{"formula": "niobium diantimonide (NbSb2)", "sg": "C2/m, No. 12", "case": "+1.6% biaxial strain in the (010) plane", "xc": "WC", "remark": "doubtful", "density of states within about 0.2 eV of the Fermi energy [states/eV per atom]": 0.174}